At the PBEsol level, Ge substituting for Cd in stannite Cu2CdSnS4 [I-42m] (1 in 4) shows a reflectance at 589 nm of 27.02 %, an index of refraction n for 589 nm light of 2.930, an optical extinction coefficient at a wavelength of 589 nm of 0.783, an index of refraction n for 193 nm light of 2.007 and an optical extinction coefficient at a wavelength of 193 nm of 1.868.
At the r2SCAN+D3(BJ) level, Sb substituting for Zr in 1T-ZrTe2 [P-3m1] (1 in 9) shows an electronic DOS in a window of about ±0.4 eV centered on the Fermi energy of 0.261 states/eV per atom.
At the r2SCAN level, Sc4SnC2Se [#187] shows a unit-cell edge length a of 3.443 Å, a unit-cell parameter c of 13.56 Å, a calculated density of 4.792 g/cc, an average nearest-neighbor distance of 2.480 Å and a minimum nearest-neighbour distance of 2.311 Å.
At the HSE06+D3(BJ) level, Ga6S6Te2Se [#12] (remark: doubtful: it includes the strain energy of another functional's geometry) shows a ΔHf of -0.6 eV atom⁻¹.
According to B3LYP, CdSn5Te2S4 [#12] has a calculated Eg of 0.9 eV.
According to PBEsol+DMFT, Co_Ru in ScRuAl5 [#123] (1/4 substitution) has a max. long-lived d moment (PM state) of 0.080 μB and a largest instantaneous d-shell moment m_inst of 1.348 μB.
At the HSE12 level, the (010) surface plane of Sr5CaO6 [#12] (slab thickness = 10.8 Å) shows an electron affinity (EA) of 0.9 eV.
According to r2SCAN+D3(BJ), a neutral N interstitial in Y5Si3 [I4/mcm] (32-atom cell) has an electronic DOS in a window of about ±0.4 eV centered on the Fermi energy of 0.885 states/eV per atom.
At the r2SCAN level, ordered Pt2AgSe2.5S0.5 [#8] shows a calculated density of 9.590 g/cc, an average nearest-neighbor distance of 2.480 Å, a unit-cell edge length a of 12.68 Å, a b-axis lattice constant of 7.399 Å, a unit-cell parameter c of 5.252 Å and a lattice angle β of the conventional cell of 91.18 deg.
At the PBEsol+D3(BJ) level, Mg_Ag in AgHg2BSe4 [#82] (1/4 substitution) (remark: doubtful: it includes the strain energy of another functional's geometry) shows an energy of substitution of -1.6 eV.
At the PET-MAD-S 1.6 (machine-learned potential) level, B2NP [#31] shows a mean atomic volume of 9 Å³ per atom.
At the SG4 level, N substituting for S in Y6CuSe3S2 [C2/m] (1 in 8) (remark: doubtful: it includes the strain energy of another functional's geometry) shows an energy of substitution of 1.4 eV.
At the r2SCAN level, Cu6Zn5Ge [P2/m] shows an electronic DOS in a window of about ±0.4 eV centered on the Fermi energy of 0.251 states/eV per atom.
According to HSE12s, the (11-20) surface of GdGa2 [P6/mmm] (6.3 Å film) has a calculated Eg of 0.0 eV.
According to optB88-vdW, CaY2Te3 [P-3m1] has an electronic DOS in a window of about ±0.2 eV centered on the Fermi energy of 0.386 states/eV per atom.
At the PET-OMat-S (machine-learned potential) level, the (010) surface plane of Pb3Zn2S2Te3 [#8] (slab thickness = 4.1 Å) shows a surface formation energy of 0.1 J m⁻².